When a neutral H interstitial in In2GaAlS6 in R3 (30-atom cell, from the pure elements) is calculated with PBEsol, the formation enthalpy is 0.94 eV.
We ran PET-OMat-S (machine-learned potential) on a neutral Si vacancy in Pt2Si in I4/mmm (24-atom cell, Si-rich) and found that its formation enthalpy is 2.25 eV.
When S_Se× in Ge2SSe in Pmn21 (32-atom supercell, +2.4% in-plane biaxial strain, (010)-oriented in the ordered crystal's frame, pure-element reservoirs) is calculated with LDA (remark: doubtful: it includes the strain energy of another functional's geometry), the formation enthalpy is -0.19 eV.
We ran PBEsol on V_Mn× in CsMn2P2 in I4/mmm (25 atoms per supercell, pure elements as reference) and found that its formation enthalpy is 1.72 eV.
We ran LAK on a neutral Ge interstitial in Sn2GeSiO8 in C2 (24-atom cell, from the pure elements) (remark: doubtful: it includes the strain energy of another functional's geometry) and found that its formation enthalpy is 1.44 eV.
We ran LDA on V_Al× in Al3InN4 in Pm-3m (32 atoms per supercell, pure elements as reference) (remark: doubtful: it includes the strain energy of another functional's geometry) and found that its formation enthalpy is 5.45 eV.
We ran WC on O_i× in HfMoAs2 in Imm2 (36 atoms per supercell, pure elements as reference) (remark: doubtful: it includes the strain energy of another functional's geometry) and found that its formation enthalpy is -2.42 eV.
We ran PET-MAD-S 1.6 (machine-learned potential) on Cu_i× in W2Mo2Se5Te3 in P3m1 (36 atoms per supercell, pure elements as reference) (remark: doubtful: it includes the strain energy of another functional's geometry) and found that its formation enthalpy is 1.78 eV.
We ran LDA on Si_C× (site 3 of 5) in 15R-silicon carbide (40-atom supercell, Si-rich conditions) (remark: doubtful) and found that its formation enthalpy is 4.12 eV.
When V_Pt× (11-fold site) in Ti3Pt2Pd3Si8 in Pm (32 atoms per supercell, pure elements as reference) is calculated with optB86b-vdW (remark: doubtful: it includes the strain energy of another functional's geometry), the formation enthalpy is 2.12 eV.
We ran r2SCAN+D3(BJ) on Cu_P× in CaCuP in P63/mmc (24 atoms per supercell, pure elements as reference) (remark: doubtful: it includes the strain energy of another functional's geometry) and found that its formation enthalpy is 3.65 eV.
When Se_i× in Hg6SeTe5 in P3m1 (36 atoms per supercell, pure elements as reference) is calculated with PBEsol, the formation enthalpy is 0.75 eV.
When a neutral Te vacancy (site 1 of 6) in BaZrTe6 in Amm2 (32-atom cell, from the pure elements) is calculated with LDA (remark: doubtful: it includes the strain energy of another functional's geometry), the formation enthalpy is 0.28 eV.
We ran MACE-MPA-0+D3(BJ) (machine-learned potential) on a neutral P-on-Sb antisite in B2PSb in P3m1 (36-atom cell, from the pure elements) and found that its formation enthalpy is -1.81 eV.
When Ga_S× (site 2 of 4) in AlIn3Ga2Te4S4 in Pm (28 atoms per supercell, pure elements as reference) is calculated with PBE, the formation enthalpy is 1.37 eV.
When Cu_Mo× in WMoCuAl5 in P4/mmm (32 atoms per supercell, pure elements as reference) is calculated with r2SCAN (remark: doubtful: it includes the strain energy of another functional's geometry), the formation enthalpy is 1.52 eV.
We ran LDA on a neutral O vacancy in LiNbO2 in P63/mmc (32-atom cell, from the pure elements) and found that its formation enthalpy is 6.29 eV.
We ran r2SCAN on V_Mg× (site 6 of 6) in Mg6SbAs3 in Cm (30 atoms per supercell, pure elements as reference) and found that its formation enthalpy is 2.42 eV.
When B_i× in indium in R-3m (27 atoms per supercell, pure elements as reference) is calculated with PBE, the formation enthalpy is 2.04 eV.
We ran r2SCAN on V_In× (4-fold site) in In2CS in P3m1 (36 atoms per supercell, pure elements as reference) (remark: doubtful: it includes the strain energy of another functional's geometry) and found that its formation enthalpy is 2.07 eV.
We ran MACE-MPA-0 (machine-learned potential) on V_Fe× in Fe3Ag in Pm-3m (32-atom supercell, Fe-rich conditions) and found that its formation enthalpy is 0.90 eV.
When a neutral Li interstitial in Zn6S3SeTe2 in Pmm2 (24-atom cell, from the pure elements) is calculated with r2SCAN (remark: doubtful: it includes the strain energy of another functional's geometry), the formation enthalpy is 0.86 eV.
When V_Hf× (next to 4 S and 2 Se) in a sheet of HfSSe (27 atoms per supercell, pure elements as reference) is calculated with PBEsol (remark: doubtful), the formation enthalpy is 6.64 eV.
We ran PBEsol on V_Cu× in Mn6FeCu in Pm-3 (32 atoms per supercell, pure elements as reference) (remark: doubtful) and found that its formation enthalpy is 0.93 eV.